We ran r²SCAN on Pd3Se [Immm] and found that its formation energy from the elements is -0.10 eV per atom. We ran r²SCAN on EuPtGe [P2_13] and found that its formation energy from the elements is -1.02 eV per atom. When Zr5VRu4 [P4/mmm] is calculated with r²SCAN, the formation energy from the elements is -0.58 eV per atom. We ran r2SCAN+rVV10 on Pt2RhSe6 [C2/m] and found that its formation energy from the elements is -0.46 eV per atom. When NaNb3Te4O16 [P2_1/m] is calculated with r²SCAN, the formation energy from the elements is -1.96 eV per atom. When Sc2Pd4GeSi [Amm2] is calculated with r²SCAN, the formation energy from the elements is -0.89 eV per atom. We ran r²SCAN on La7Fe4C9 [C2/m] and found that its formation energy from the elements is -0.25 eV per atom. When TlCuPuSe2S [P2_1/m] is calculated with r2SCAN+rVV10, the formation energy from the elements is -1.05 eV per atom. When Ca8Ni2Ag [P-1] is calculated with r²SCAN, the formation energy from the elements is -0.06 eV per atom. When Pd2PtSe6 [C2/m] is calculated with r2SCAN+rVV10, the formation energy from the elements is -0.33 eV per atom. When Ti3MoAl [Cmcm] is calculated with r²SCAN, the formation energy from the elements is -0.27 eV per atom. We ran r²SCAN on Sr2NiPdGa4 [Amm2] and found that its formation energy from the elements is -0.58 eV per atom.